First-principles data

When an In-on-Pd substitution (In_Pd) (4-fold site) in Pd₃IrSc₂Si₄ (#21) (sublattice concentration 1/9) is calculated with MS-B86bl (remark: doubtful: it includes the strain energy of another functional's geometry), the substitutional energy is 2.64 eV.
We ran r²SCAN on a Cu-on-Cd substitution (Cu_Cd) (site 1 of 3) in ZnHgCd₃S₅ (#1) (sublattice concentration 1/9) and found that its substitutional energy is 1.64 eV.
When Al substituting for Ge (site 2 of 2) in Ge2Sb4S3Te5 (Cm) (1 in 6) is calculated with rVV10, the substitutional energy is -0.40 eV.
We ran BEEF-vdW on a Na-on-Ca substitution (Na_Ca) in Ga₄Ca (#139) (sublattice concentration 1/9) (remark: doubtful: it includes the strain energy of another functional's geometry) and found that its substitutional energy is 1.04 eV.